Compound & Functional & Remark & Allen-Feldman thermal conductivity at room temperature [W/(m K)] & Thermal diffusivity a (T = 300 K) [mm²/s] \\
\hline
amorphous germanium-arsenic-selenium-sulfur (24 at.% Ge, 30 at.% As, 20 at.% Se and 26 at.% S) & r2SCAN+rVV10 & a learned potential made the glass; this method failed its lab check; its conductivities tend to be low & 0.162 & 0.115 \\